Simulation summary

Crystal	Space group	Case	Functional	Remark	Formation energy from the elements [eV per atom]
InVO4	No. 88	-	rSCAN	doubtful: it includes the strain energy of another functional's geometry	-2.25
InGa2Sb3	No. 8	Cm-ordered, unlike-pair fraction 50%	LAK	doubtful: it includes the strain energy of another functional's geometry	-0.27
In2AlSb3	No. 8	Cm-ordered, unlike-pair fraction 44%	PET-OMat-S (machine-learned potential)	-	-0.11
Ca2LaIrO6	R-3	-	MACE-MPA-0 (machine-learned potential)	-	-2.44